Computed values

a Si vacancy near the interface of SiO2 on Si(111), 7.8 Å into the Si from interface 2, at a site bonded to 4 Si by HISS (remark: one site in one model; a nearby site is lower; a lower state of another sort isn't counted; the same calculation in HSE06 missed its lab check) -> Et − Ev (+1/0), Si 0.27 eV, Et − Ev (0/-1), Si 0.98 eV, Et − Ev (-1/-2), Si 1.34 eV
near-interfacial oxygen vacancy in the Si4O5N2/Si(001) system, site in the amorphous Si4O5N2 film, 4.8 Å off interface 2, CN = 2 (Si) by r2SCAN (remark: one site in one model; one charge is only metastable; the carrier is trapped on other atoms nearby; its rebonding leaves an atom further out short of a bond; not converged with the cell's size; the same calculation in HSE06 missed its lab check) -> Et − Ev (+2/+1), Si -0.06 eV
interstitial H near the interfaces of HfO2 on an interfacial SiO2 layer on Si(001), 1.3 Å into the amorphous HfO2 from interface 3, the second SiO2/HfO2 interface, bound to 1 oxygen atoms in charge +1, to 2 hafnium atoms in charge -1 by HISS (remark: one site in one model; includes a wider rearrangement of the stack; not converged with the cell's size; the same calculation in HSE06 missed its lab check) -> Et − Ev (+1/-1), Si 0.54 eV